{"formula": "orthorhombic titanium(II) selenide (TiSe)", "sg": "Pnma, #62", "case": "(010) face, 3.4 Å film", "xc": "DFT (PBEsol)", "surface energy [J/m²]": 0.82}
{"formula": "monoclinic HfSnS4(010) slab", "sg": "Pc, #7", "case": "18.9 Å film", "xc": "AM05", "remark": "doubtful: it includes the strain energy of another functional's geometry", "surface energy [J/m²]": 0.45}
{"formula": "trigonal InAlPAs(11-20) slab", "sg": "P3m1, #156", "case": "8.2 Å film", "xc": "rev-vdW-DF2", "remark": "doubtful: it includes the strain energy of another functional's geometry", "surface energy [J/m²]": 0.61}
{"formula": "tetragonal Hf2ZrCN2(110) slab", "sg": "I4mm, #107", "case": "9.1 Å film", "xc": "SevenNet-0 (machine-learned potential)", "surface energy [J/m²]": 1.27}
{"formula": "orthorhombic TiPtNiAl3(010) slab", "sg": "Amm2, #38", "case": "5.8 Å film", "xc": "DFT (PBEsol)", "surface energy [J/m²]": 1.85}
{"formula": "orthorhombic Co2Ni3(001) slab", "sg": "Immm, #71", "case": "6.1 Å film", "xc": "DFT-LDA", "remark": "doubtful: it includes the strain energy of another functional's geometry", "surface energy [J/m²]": 3.63}
{"formula": "monoclinic ScInO3(100) slab", "sg": "C2/m, #12", "case": "11.5 Å film", "xc": "DFT (PBE)", "surface energy [J/m²]": 0.99}
{"formula": "hcp metallic rhodium(0001) slab", "case": "6.6 Å film", "xc": "MEAM (force field)", "surface energy [J/m²]": 2.53}
{"formula": "IrPt4", "sg": "I4/m", "case": "(001) surface, 3.9 Å film", "xc": "DFT-LDA", "remark": "doubtful: it includes the strain energy of another functional's geometry", "surface energy [J/m²]": 2.85}
{"formula": "AlB2-type scandium diboride(11-20) slab", "case": "7.8 Å film", "xc": "DFT (PBEsol)", "surface energy [J/m²]": 3.27}
{"formula": "FeB-type zirconium monogermanide(100) slab", "case": "14.0 Å film", "xc": "DFT (PBEsol)", "surface energy [J/m²]": 2.29}
{"formula": "rhombohedral tetraaluminium tricarbide(11-20) slab", "case": "8.3 Å film", "xc": "PBE+D3(BJ)", "remark": "doubtful: it includes the strain energy of another functional's geometry", "surface energy [J/m²]": 2.27}
{"formula": "cubic InBTeF4(110) slab", "sg": "F-43m, #216", "case": "10.9 Å film", "xc": "DFT (PBE)", "remark": "doubtful: the cells may differ in a second way, such as a distortion that only some of them made, so their differences needn't come from the stated change", "surface energy [J/m²]": -0.77}
{"formula": "γ′-TiNi3(111) slab", "case": "8.2 Å film", "xc": "MACE-MPA-0 (machine-learned potential)", "surface energy [J/m²]": 1.94}
{"formula": "TaRuNiAl", "sg": "P4mm", "case": "(110) surface, 10.7 Å film", "xc": "DFT (PBE)", "surface energy [J/m²]": 1.87}
{"formula": "rhombohedral MgScGaO4(11-20) slab", "sg": "R3m, #160", "case": "4.9 Å film", "xc": "MACE-MPA-0 (machine-learned potential)", "surface energy [J/m²]": 1.19}
{"formula": "2H-LiNbS2(10-10) slab", "sg": "P6_3/mmc, #194", "case": "14.4 Å film", "xc": "DFT (PBEsol)", "surface energy [J/m²]": 1.61}
{"formula": "2H-aluminum monophosphide(10-10) slab", "case": "6.7 Å film", "xc": "vdW-DF-cx", "remark": "doubtful: it includes the strain energy of another functional's geometry", "surface energy [J/m²]": 0.98}
{"formula": "monoclinic InGaO3(001) slab", "sg": "C2/m, #12", "case": "5.9 Å film", "xc": "r2SCAN meta-GGA", "surface energy [J/m²]": 1.36}
{"formula": "vanadium(IV) oxide(R)", "case": "(100) face, 11.5 Å film", "xc": "PBEsol+U", "remark": "doubtful: it includes the strain energy of another functional's geometry", "surface energy [J/m²]": 0.48}
{"formula": "HfTiC", "sg": "Cmmm", "case": "(100) surface, 7.1 Å film", "xc": "DFT (PBE)", "surface energy [J/m²]": 2.20}
{"formula": "orthorhombic Hf2VCN2(010) slab", "sg": "Imm2, #44", "case": "8.9 Å film", "xc": "r2SCAN+rVV10", "remark": "not the ground state; doubtful: it includes the strain energy of another functional's geometry", "surface energy [J/m²]": 1.79}
{"formula": "orthorhombic PtSi2C2Sn(010) slab", "sg": "Imm2, #44", "case": "8.1 Å film", "xc": "DFT (PBE)", "surface energy [J/m²]": 1.44}
{"formula": "trigonal ordered Mg0.75Zn0.25O(11-20) slab", "sg": "P3m1, #156", "case": "8.0 Å film", "xc": "MACE-MPA-0 (machine-learned potential)", "surface energy [J/m²]": 1.25}